DFT results

## delta′-SrSiO3 (P21/c), at 300 K
DFT (r2SCAN) results
single-grain lattice thermal conductivity κ_l (a axis, 100 nm grain): 1.9 W m-1 K-1
κ_L along b in a single 100 nm grain: 1.8 W m-1 K-1
intragranular κ_lat along the c axis (grain size 100 nm): 1.8 W m-1 K-1